crystal; symmetry; case; method; remark; result
Cr6CoAl; P4/mmm; -; SevenNet-l3i5 (machine-learned potential); -; "modulus of rigidity (Hill average) 14.05 GPa; polycrystalline Young's modulus (Hill) 41.12 GPa; second-order elastic constant C11 216.7 GPa; second-order elastic constant C12 143.7 GPa; second-order elastic constant C13 183.4 GPa; second-order elastic constant C33 249.4 GPa"
Sr2In6Si; P-3m1; -; MACE-MPA-0 (machine-learned potential); -; "modulus of rigidity (Hill average) 9.93 GPa; polycrystalline Young's modulus (Hill) 27.22 GPa; second-order elastic constant C11 45.76 GPa; second-order elastic constant C12 26.74 GPa; second-order elastic constant C13 30.64 GPa; second-order elastic constant C33 50.87 GPa"
MoPt5Cu4; P4/mmm; -; EAM (force field); -; "modulus of rigidity (Hill average) 49.55 GPa; polycrystalline Young's modulus (Hill) 137.0 GPa; second-order elastic constant C11 293.1 GPa; second-order elastic constant C12 126.8 GPa; second-order elastic constant C13 176.9 GPa; second-order elastic constant C33 210.7 GPa"
ZnCdSeTe; Pmm2, no. 25; -; SevenNet-l3i5 (machine-learned potential); -; "modulus of rigidity (Hill average) 16.46 GPa; polycrystalline Young's modulus (Hill) 43.92 GPa; Poisson's ratio from the Hill-averaged bulk and shear moduli 0.334; isotropic aggregate V_P 3.501 km s⁻¹; transverse acoustic velocity v_T in polycrystalline form 1.747 km s⁻¹; Debye temperature Θ_D from the average sound velocity 188.7 K"
Pd3SmB; Pm-3m, no. 221; -; SevenNet-l3i5 (machine-learned potential); -; "modulus of rigidity (Hill average) 10.04 GPa; polycrystalline Young's modulus (Hill) 29.38 GPa; second-order elastic constant C11 182.4 GPa; second-order elastic constant C12 109.5 GPa; second-order elastic constant C44 2.51 GPa; Poisson's ratio from the Hill-averaged bulk and shear moduli 0.463"
AlMg2SrGe; I4mm, no. 107; -; PET-MAD-S 1.6 (machine-learned potential); -; "modulus of rigidity (Hill average) 31.17 GPa; polycrystalline Young's modulus (Hill) 75.15 GPa; second-order elastic constant C11 72.75 GPa; second-order elastic constant C12 22.13 GPa; second-order elastic constant C13 27.77 GPa; second-order elastic constant C33 83.93 GPa"
In2Ni3; P-3m1, no. 164; -; PET-OMat-S (machine-learned potential); -; "modulus of rigidity (Hill average) 22.08 GPa; polycrystalline Young's modulus (Hill) 62.08 GPa; second-order elastic constant C11 150.5 GPa; second-order elastic constant C12 109.8 GPa; second-order elastic constant C13 77.58 GPa; second-order elastic constant C33 159.5 GPa"
Au2Na2Rb2SbP; Pm, no. 6; -; PET-MAD-S 1.6+D3(BJ) (machine-learned potential); -; "modulus of rigidity (Hill average) 9.64 GPa; polycrystalline Young's modulus (Hill) 25.84 GPa; Poisson's ratio from the Hill-averaged bulk and shear moduli 0.340; isotropic aggregate V_P 2.649 km s⁻¹; transverse acoustic velocity v_T in polycrystalline form 1.305 km s⁻¹; Debye temperature Θ_D from the average sound velocity 143.7 K"
HMnOI; Cmc2_1, no. 36; -; SevenNet-l3i5 (machine-learned potential); -; "modulus of rigidity (Hill average) 15.49 GPa; polycrystalline Young's modulus (Hill) 38.89 GPa; Γ-point frequency of the computational cell's topmost phonon branch 3448 1/cm; Poisson's ratio from the Hill-averaged bulk and shear moduli 0.255; isotropic aggregate V_P 3.159 km s⁻¹; transverse acoustic velocity v_T in polycrystalline form 1.810 km s⁻¹"
CdN3; P2_1/c, no. 14; -; PET-OMat-S+D3(BJ) (machine-learned potential); -; "modulus of rigidity (Hill average) 19.34 GPa; polycrystalline Young's modulus (Hill) 50.32 GPa; Poisson's ratio from the Hill-averaged bulk and shear moduli 0.301"
full-Heusler Fe2TiSi; -; lattice parameters set to TiFe2Ge values; r2SCAN meta-GGA; -; "modulus of rigidity (Hill average) 148.4 GPa; polycrystalline Young's modulus (Hill) 358.1 GPa; second-order elastic constant C11 414.8 GPa; second-order elastic constant C12 97.60 GPa; second-order elastic constant C44 142.0 GPa"
Fe2Co2Sn; R-3m; -; PET-OMat-S (machine-learned potential); -; "modulus of rigidity (Hill average) 59.04 GPa; polycrystalline Young's modulus (Hill) 156.8 GPa; second-order elastic constant C11 264.8 GPa; second-order elastic constant C12 103.1 GPa; second-order elastic constant C13 95.41 GPa; second-order elastic constant C33 248.0 GPa"
NiRh4Ru; Amm2, no. 38; -; SevenNet-l3i5 (machine-learned potential); -; "modulus of rigidity (Hill average) 70.00 GPa; polycrystalline Young's modulus (Hill) 191.2 GPa; Poisson's ratio from the Hill-averaged bulk and shear moduli 0.366; isotropic aggregate V_P 5.385 km s⁻¹; transverse acoustic velocity v_T in polycrystalline form 2.476 km s⁻¹; Debye temperature Θ_D from the average sound velocity 345.9 K"
ordered ZnS0.25Se0.75; P3m1, no. 156; -; DFT (PBEsol); -; "modulus of rigidity (Hill average) 29.15 GPa; polycrystalline Young's modulus (Hill) 76.48 GPa; second-order elastic constant C11 108.7 GPa; second-order elastic constant C12 51.42 GPa; second-order elastic constant C13 39.91 GPa"
TmRbSe2; R-3m, no. 166; -; SevenNet-l3i5 (machine-learned potential); -; "modulus of rigidity (Hill average) 20.63 GPa; polycrystalline Young's modulus (Hill) 51.80 GPa; second-order elastic constant C11 67.89 GPa; second-order elastic constant C12 19.51 GPa; second-order elastic constant C13 20.34 GPa; second-order elastic constant C33 61.70 GPa"
Rh4Pd5; I4/mmm; -; PET-OMat-S (machine-learned potential); -; "modulus of rigidity (Hill average) 73.67 GPa; polycrystalline Young's modulus (Hill) 196.2 GPa; second-order elastic constant C11 302.2 GPa; second-order elastic constant C12 118.2 GPa; second-order elastic constant C13 162.9 GPa; second-order elastic constant C33 258.9 GPa"
MoTaY2CSi2; Cm, no. 8; -; PET-OMat-S (machine-learned potential); -; "modulus of rigidity (Hill average) 70.27 GPa; polycrystalline Young's modulus (Hill) 180.0 GPa; Poisson's ratio from the Hill-averaged bulk and shear moduli 0.281; isotropic aggregate V_P 5.797 km s⁻¹; transverse acoustic velocity v_T in polycrystalline form 3.200 km s⁻¹; Debye temperature Θ_D from the average sound velocity 404.5 K"
Ti2ZrBaO7; C2, no. 5; -; MACE-MPA-0+D3(BJ) (machine-learned potential); -; "modulus of rigidity (Hill average) 34.87 GPa; polycrystalline Young's modulus (Hill) 93.13 GPa; Poisson's ratio from the Hill-averaged bulk and shear moduli 0.336; isotropic aggregate V_P 5.790 km s⁻¹; transverse acoustic velocity v_T in polycrystalline form 2.881 km s⁻¹; Debye temperature Θ_D from the average sound velocity 384.6 K"
In2ZnCu2Se5; Cm, no. 8; -; DFT (PBEsol); -; "modulus of rigidity (Hill average) 23.59 GPa; polycrystalline Young's modulus (Hill) 62.93 GPa; Poisson's ratio from the Hill-averaged bulk and shear moduli 0.334; isotropic aggregate V_P 4.067 km s⁻¹; transverse acoustic velocity v_T in polycrystalline form 2.032 km s⁻¹; Debye temperature Θ_D from the average sound velocity 236.1 K"
ScSeCl; Pmmn; -; optPBE-vdW; -; "modulus of rigidity (Hill average) 17.19 GPa; polycrystalline Young's modulus (Hill) 43.01 GPa; Poisson's ratio from the Hill-averaged bulk and shear moduli 0.251"
Mo4Ta2Nb3; P-3m1, no. 164; -; r2SCAN meta-GGA; -; "modulus of rigidity (Hill average) 69.71 GPa; polycrystalline Young's modulus (Hill) 189.4 GPa; second-order elastic constant C11 304.1 GPa; second-order elastic constant C12 181.6 GPa; second-order elastic constant C13 180.4 GPa; second-order elastic constant C33 314.7 GPa"
Au3Pd2La2; C2/m, no. 12; -; PET-OMAD-S (machine-learned potential); -; "modulus of rigidity (Hill average) 28.79 GPa; polycrystalline Young's modulus (Hill) 78.73 GPa; Poisson's ratio from the Hill-averaged bulk and shear moduli 0.367; isotropic aggregate V_P 3.364 km s⁻¹; transverse acoustic velocity v_T in polycrystalline form 1.539 km s⁻¹; Debye temperature Θ_D from the average sound velocity 186.9 K"
CoZr3Si3; C2/m, no. 12; -; PET-OMat-S (machine-learned potential); -; "modulus of rigidity (Hill average) 89.28 GPa; polycrystalline Young's modulus (Hill) 222.7 GPa; Poisson's ratio from the Hill-averaged bulk and shear moduli 0.247; isotropic aggregate V_P 6.668 km s⁻¹; transverse acoustic velocity v_T in polycrystalline form 3.864 km s⁻¹; Debye temperature Θ_D from the average sound velocity 501.1 K"
CdAg2GeTe4; I-42m, no. 121; -; PET-OMAD-S (machine-learned potential); -; "modulus of rigidity (Hill average) 15.51 GPa; polycrystalline Young's modulus (Hill) 41.74 GPa; second-order elastic constant C11 58.87 GPa; second-order elastic constant C12 39.18 GPa; second-order elastic constant C13 37.98 GPa; second-order elastic constant C33 57.27 GPa"
MoPbSe4; P-1, no. 2; -; PET-OMat-S (machine-learned potential); doubtful: it relaxed to a cell whose proportions differ from the given one's by over 8%; "modulus of rigidity (Hill average) 8.59 GPa; polycrystalline Young's modulus (Hill) 22.70 GPa; Poisson's ratio from the Hill-averaged bulk and shear moduli 0.321; isotropic aggregate V_P 2.273 km s⁻¹; transverse acoustic velocity v_T in polycrystalline form 1.168 km s⁻¹; Debye temperature Θ_D from the average sound velocity 129.5 K"
Ni3Sr2O5; Immm, no. 71; -; MACE-MPA-0 (machine-learned potential); -; "modulus of rigidity (Hill average) 56.70 GPa; polycrystalline Young's modulus (Hill) 141.3 GPa; Poisson's ratio from the Hill-averaged bulk and shear moduli 0.246; isotropic aggregate V_P 5.501 km s⁻¹; transverse acoustic velocity v_T in polycrystalline form 3.192 km s⁻¹; Debye temperature Θ_D from the average sound velocity 450.0 K"
Hg4Mg2SeTe5; Cm; -; PET-MAD-S 1.6 (machine-learned potential); -; "modulus of rigidity (Hill average) 12.44 GPa; polycrystalline Young's modulus (Hill) 33.77 GPa; Poisson's ratio from the Hill-averaged bulk and shear moduli 0.358; isotropic aggregate V_P 2.955 km s⁻¹; transverse acoustic velocity v_T in polycrystalline form 1.391 km s⁻¹; Debye temperature Θ_D from the average sound velocity 144.2 K"
ZnLiRbTe2; I-4m2, no. 119; -; r2SCAN meta-GGA; -; "modulus of rigidity (Hill average) 13.47 GPa; polycrystalline Young's modulus (Hill) 33.79 GPa; second-order elastic constant C11 54.81 GPa; second-order elastic constant C12 7.08 GPa; second-order elastic constant C13 12.02 GPa"
AgAuNi2Sb4; P2/m, no. 10; -; PET-OMat-S (machine-learned potential); -; "modulus of rigidity (Hill average) 28.81 GPa; polycrystalline Young's modulus (Hill) 77.92 GPa; Poisson's ratio from the Hill-averaged bulk and shear moduli 0.352; isotropic aggregate V_P 3.741 km s⁻¹; transverse acoustic velocity v_T in polycrystalline form 1.787 km s⁻¹; Debye temperature Θ_D from the average sound velocity 217.2 K"
BaAsO3; Fm-3m, no. 225; -; SevenNet-l3i5 (machine-learned potential); -; "modulus of rigidity (Hill average) 53.79 GPa; polycrystalline Young's modulus (Hill) 140.2 GPa; Poisson's ratio from the Hill-averaged bulk and shear moduli 0.303; isotropic aggregate V_P 5.499 km s⁻¹; transverse acoustic velocity v_T in polycrystalline form 2.921 km s⁻¹; Debye temperature Θ_D from the average sound velocity 406.1 K"
Al2AgSe4; P-42m, no. 111; lattice parameters set to AgAl2Te4 values; MACE-MPA-0 (machine-learned potential); -; "modulus of rigidity (Hill average) 13.12 GPa; polycrystalline Young's modulus (Hill) 31.13 GPa; second-order elastic constant C11 30.88 GPa; second-order elastic constant C12 11.66 GPa; second-order elastic constant C13 9.60 GPa; second-order elastic constant C33 26.01 GPa"
CoMo5Nb6; Immm, no. 71; -; PET-OMat-S (machine-learned potential); -; "modulus of rigidity (Hill average) 68.56 GPa; polycrystalline Young's modulus (Hill) 185.1 GPa; Poisson's ratio from the Hill-averaged bulk and shear moduli 0.350; isotropic aggregate V_P 5.691 km s⁻¹; transverse acoustic velocity v_T in polycrystalline form 2.736 km s⁻¹; Debye temperature Θ_D from the average sound velocity 359.3 K"